Q: What does r2SCAN+rVV10 give for triclinic C₁₀H₅Cl₂NO₂ (No. 2)?
A: The average Bader charge of C is 0.31 e, the average Bader charge of H is 0.21 e, the average Bader charge of O is -1.22 e, the average Bader charge of N is -1.32 e and the average Bader charge of Cl is -0.21 e.

Task: estimate the r2SCAN result for orthorhombic Mo₅NbW₆ (No. 71).
Answer: average Bader charge of Nb 0.75 e, average Bader charge of W -0.17 e and average Bader charge of Mo 0.05 e

Task: estimate the r2SCAN result for hexagonal yttrium scandate (No. 185).
Answer: average Bader charge of Y 2.24 e, average Bader charge of Sc 2.07 e and average Bader charge of O -1.44 e

Task: estimate the r2SCAN+U result for monoclinic Nb₃O₈V (No. 8).
Answer: average Bader charge of Nb 2.69 e, average Bader charge of V 1.72 e and average Bader charge of O -1.22 e

Task: estimate the r2SCAN result for SrPd2Zn9 (I41/amd).
Answer: average Bader charge of Sr 1.37 e, average Bader charge of Pd -0.83 e and average Bader charge of Zn 0.03 e

Q: What does r2SCAN give for orthorhombic bismuth trifluoride (No. 63)?
A: The average Bader charge of Bi is 2.30 e and the average Bader charge of F is -0.77 e.

Task: estimate the r2SCAN result for hexagonal InPdPu (No. 194).
Answer: average Bader charge of Pu 0.94 e, average Bader charge of Pd -0.96 e and average Bader charge of In 0.02 e

Q: What does r2SCAN give for Mg7Al (Fm-3m)?
A: The average Bader charge of Mg is 0.41 e and the average Bader charge of Al is -2.84 e.

Q: What does r2SCAN give for CrSnSe3 (R-3)?
A: The average Bader charge of Cr is 1.24 e, the average Bader charge of Sn is 1.11 e and the average Bader charge of Se is -0.78 e.

Q: What does r2SCAN+rVV10 give for cubic Ag₃CsSe₄Zr (No. 215)?
A: The average Bader charge of Cs is 0.81 e, the average Bader charge of Ag is 0.29 e, the average Bader charge of Zr is 1.88 e and the average Bader charge of Se is -0.89 e.

Task: estimate the r2SCAN+rVV10 result for monoclinic TiC₂N₆H₁₂F₆ (No. 12).
Answer: average Bader charge of Ti 2.54 e, average Bader charge of C 1.86 e, average Bader charge of N -1.33 e, average Bader charge of H 0.50 e and average Bader charge of F -0.72 e

Task: estimate the r2SCAN+rVV10 result for monoclinic K₂Li₂PaSe₄ (No. 12).
Answer: average Bader charge of K 0.81 e, average Bader charge of Li 0.87 e, average Bader charge of Pa 2.09 e and average Bader charge of Se -1.36 e

Q: What does r2SCAN give for Li6Zn3(BO3)4 (P-1)?
A: The average Bader charge of Li is 0.90 e, the average Bader charge of Zn is 1.32 e, the average Bader charge of B is 2.41 e and the average Bader charge of O is -1.58 e.

Task: estimate the r2SCAN result for orthorhombic CaGaPdY (No. 38).
Answer: average Bader charge of Ca 1.32 e, average Bader charge of Y 1.57 e, average Bader charge of Pd -1.71 e and average Bader charge of Ga -1.19 e

Task: estimate the r2SCAN result for Co3Pt (Pmmm).
Answer: average Bader charge of Co 0.24 e and average Bader charge of Pt -0.73 e

Q: What does r2SCAN give for Pt9AgGa2 (P4/mmm)?
A: The average Bader charge of Pt is -0.26 e, the average Bader charge of Ag is 0.33 e and the average Bader charge of Ga is 1.03 e.

Task: estimate the r2SCAN+U result for orthorhombic Cs₂F₆U (No. 71).
Answer: average Bader charge of Cs 0.93 e, average Bader charge of U 2.88 e and average Bader charge of F -0.79 e

Q: What does r2SCAN+rVV10 give for hexagonal AuBaSb (No. 194)?
A: The average Bader charge of Ba is 1.36 e, the average Bader charge of Au is -0.81 e and the average Bader charge of Sb is -0.55 e.

Task: estimate the r2SCAN result for PtAgAu2Sn6 (P21/c).
Answer: average Bader charge of Pt -1.16 e, average Bader charge of Ag -0.32 e, average Bader charge of Au -0.79 e and average Bader charge of Sn 0.51 e

Q: What does r2SCAN give for Hf4AuZn (P4/mmm)?
A: The average Bader charge of Au is -1.52 e and the average Bader charge of Zn is -1.16 e.

Q: What does r2SCAN give for HfTaRu2 (Fm-3m)?
A: The average Bader charge of Hf is 1.60 e, the average Bader charge of Ta is 1.11 e and the average Bader charge of Ru is -1.35 e.

Task: estimate the r2SCAN+rVV10 result for CsNiPuS3 (Cmcm).
Answer: average Bader charge of Cs 0.81 e, average Bader charge of Ni 0.54 e, average Bader charge of Pu 1.85 e and average Bader charge of S -1.07 e

Task: estimate the r2SCAN result for monoclinic Ba₂F₁₀Zn₃ (No. 12).
Answer: average Bader charge of Ba 1.75 e, average Bader charge of Zn 1.51 e and average Bader charge of F -0.80 e

Task: estimate the r2SCAN+rVV10 result for orthorhombic AsNa₂Rb (No. 59).
Answer: average Bader charge of Rb 0.68 e, average Bader charge of Na 0.75 e and average Bader charge of As -2.18 e